First-principles data

r2SCAN meta-GGA gives Ti3Ir (Pm-3n) (on the lattice of Ti3Hg) a density of states within about 0.2 eV of the Fermi energy of 1.404 states/eV per atom.
GGA-PBEsol gives Pt5PdGe2Si (Amm2) a density of states within about 0.2 eV of the Fermi energy of 0.212 states/eV per atom.
GGA-PBE gives BaNiS2 (P4/nmm) (+1% uniaxial strain along [001]) a density of states within about 0.2 eV of the Fermi energy of 0.501 states/eV per atom, a strain energy per atom of 0.568 meV/atom and a uniaxial tensile stress (negative in compression) of 0.925 GPa.
r2SCAN meta-GGA predicts that iridium monosilicide (IrSi) (F-43m) (at 12 GPa) has a density of states within about 0.2 eV of the Fermi energy of 0.325 states/eV per atom and an average Fermi velocity of 9.360 10⁵ m/s.
GGA-PBEsol gives VNbO4 (Cmmm) (+3% biaxial strain in the (001) plane, other dimensions held) a density of states within about 0.2 eV of the Fermi energy of 0.531 states/eV per atom, a degree of spin polarisation around E_F of 80.95 %, a maximum spin magnetic moment on a single atom of 1.532 μ_B, a strain energy per atom of 27.53 meV/atom and an average in-plane stress (σ_xx + σ_yy)/2 (tensile > 0) of 13.10 GPa.
PBE+rVV10L predicts that GaInNAs (R3m) (at 3 GPa) has a density of states within about 0.2 eV of the Fermi energy of 0.243 states/eV per atom.
GGA-PBEsol gives Nb2Zr2TiN5 (R-3m) (on the lattice of Hf2Zr2TiN5) (remark: doubtful: the k-mesh, or the interpolation on it, may be too coarse) a density of states within about 0.2 eV of the Fermi energy of 0.384 states/eV per atom.
DFT-LDA gives KLiBi2O6 (R3m) (on the lattice of KLiNb2O6) a density of states within about 0.2 eV of the Fermi energy of 1.019 states/eV per atom.
r2SCAN+rVV10 gives InPbTe (R-3m) a density of states within about 0.2 eV of the Fermi energy of 0.187 states/eV per atom.
rev-vdW-DF2 predicts that WNbS2Se2 (P3m1) has a density of states within about 0.2 eV of the Fermi energy of 0.474 states/eV per atom.
GGA-PBEsol predicts that BaSrRuO4 (I4mm) (+2% biaxial strain in the (001) plane, other dimensions held) has a density of states within about 0.2 eV of the Fermi energy of 0.614 states/eV per atom, a strain energy per atom of 11.71 meV/atom and an average in-plane stress (σ_xx + σ_yy)/2 (tensile > 0) of 6.413 GPa.
DFT-LDA gives TaMoS2Se2 (P-6m2) a density of states within about 0.2 eV of the Fermi energy of 0.447 states/eV per atom.
GGA-PBE gives Ni3Sn2Sb2 (C2/m) (+3% uniaxial strain along [001], other dimensions held) a density of states within about 0.2 eV of the Fermi energy of 0.419 states/eV per atom.
GGA-PBEsol predicts that MnGeN2 (P3m1) (+1% biaxial strain in the (0001) plane) (remark: not the ground state) has a density of states within about 0.2 eV of the Fermi energy of 0.563 states/eV per atom, an average Fermi velocity of 2.515 10⁵ m/s, a degree of spin polarisation around E_F of -23.48 % and a maximum spin magnetic moment on a single atom of 2.410 μ_B. As measured, unstrained MnGeN2 (Pna21) has an ordered moment of 3.5 μB (for Mn, 298 K).
DFT-LDA gives Ti2Ni2GeSi3 (Pm) (+3% biaxial strain in the (001) plane) a density of states within about 0.2 eV of the Fermi energy of 0.618 states/eV per atom, a strain energy per atom of 15.33 meV/atom and an average in-plane stress (σ_xx + σ_yy)/2 (tensile > 0) of 5.810 GPa.
r2SCAN meta-GGA predicts that Ag2Cu3InSn2 (Pm) (+2% biaxial strain in the (100) plane, other dimensions held) has a density of states within about 0.2 eV of the Fermi energy of 0.333 states/eV per atom, a strain energy per atom of 7.013 meV/atom and an average in-plane stress (σ_xx + σ_yy)/2 (tensile > 0) of 3.148 GPa.
revTPSS gives Co4C2AsCl (P-6m2) (at 2 GPa) a density of states within about 0.2 eV of the Fermi energy of 0.412 states/eV per atom.
r2SCAN meta-GGA predicts that WCrSi4 (Cmmm) has a density of states within about 0.2 eV of the Fermi energy of 0.075 states/eV per atom.
SCAN gives Fe2CoPt (Pmmm) a density of states within about 0.2 eV of the Fermi energy of 0.679 states/eV per atom, an average Fermi velocity of 4.056 10⁵ m/s, a degree of spin polarisation around E_F of -60.02 % and a maximum spin magnetic moment on a single atom of 3.022 μ_B.
LAK predicts that OsTcO6 (P4/mmm) has a density of states within about 0.2 eV of the Fermi energy of 0.280 states/eV per atom.
WC gives B2 CoGa (Pm-3m) (+0.8% uniaxial strain along [111]) a density of states within about 0.2 eV of the Fermi energy of 0.634 states/eV per atom and an average Fermi velocity of 2.498 10⁵ m/s.
DFT-LDA gives VSeTe (P-6m2) (-3.6% biaxial strain in the (0001) plane) a density of states within about 0.2 eV of the Fermi energy of 0.939 states/eV per atom, a degree of spin polarisation around E_F of -10.92 % and a maximum spin magnetic moment on a single atom of 0.593 μ_B.
WC gives Pt2Ni2GeSi3 (Pm) (-0.75% uniaxial strain along [100]) a density of states within about 0.2 eV of the Fermi energy of 0.264 states/eV per atom.
RPBE+SOC gives MnP-type nickel germanide (+3% biaxial strain in the (001) plane, other dimensions held) a density of states within about 0.2 eV of the Fermi energy of 0.306 states/eV per atom.
DFT-LDA gives EuAu3 (Fm-3m) (remark: doubtful) a density of states within about 0.2 eV of the Fermi energy of 1.034 states/eV per atom and a degree of spin polarisation around E_F of 73.50 %.
r2SCAN meta-GGA gives Ti2Si3C3Sn2 (R3m) a density of states within about 0.2 eV of the Fermi energy of 0.390 states/eV per atom.
LAK gives Ga4N3P (P3m1) a density of states within about 0.2 eV of the Fermi energy of 0.046 states/eV per atom.
r2SCAN meta-GGA gives WMoGeSi3 (P4mm) (+2% biaxial strain in the (001) plane, other dimensions held) a density of states within about 0.2 eV of the Fermi energy of 0.086 states/eV per atom, a strain energy per atom of 16.96 meV/atom and an average in-plane stress (σ_xx + σ_yy)/2 (tensile > 0) of 9.473 GPa.
DFT-LDA predicts that Mn6AlBSb (P-6) has a density of states within about 0.2 eV of the Fermi energy of 1.142 states/eV per atom, a degree of spin polarisation around E_F of 31.58 % and a maximum spin magnetic moment on a single atom of 2.189 μ_B.
DFT-LDA predicts that NaCuH2O2 (C2) (remark: doubtful) has a density of states within about 0.2 eV of the Fermi energy of 0.059 states/eV per atom.
DFT-LDA gives VFe3N (P4/mmm) (-1.5% biaxial strain in the (110) plane) a density of states within about 0.2 eV of the Fermi energy of 1.039 states/eV per atom, a degree of spin polarisation around E_F of 12.54 % and a maximum spin magnetic moment on a single atom of 2.095 μ_B.
GGA-PBEsol gives GaAlBi2 (P3m1) (+2% biaxial strain in the (0001) plane) (remark: doubtful) a density of states within about 0.2 eV of the Fermi energy of 0.055 states/eV per atom.